[DFT-PBEsol] Mg3ZnSTe3 (R3m): hole eff. mass (directional harmonic avg.) = 0.335 mₑ, arithmetic mean of the Voigt and Reuss shear moduli = 15.46 GPa, Young's modulus (Voigt–Reuss–Hill average) = 41.43 GPa, C11 = 67.91 GPa, C12 = 31.59 GPa